First-principles data

Formula	Space group	System	Method	Result
SnC3Si12	I-4m2	-	PET-OMAD-S (machine-learned potential)	maximum zone-centre vibrational frequency of the computational cell 678.6 cm-1; alloy formation enthalpy from the P-4m2 parent compounds SnSi3 and CSi3 116.5 meV atom⁻¹
β-H2CdO2	-	two-dimensional structure, 2 layers thick	LDA	cleavage energy 0.86 J/m2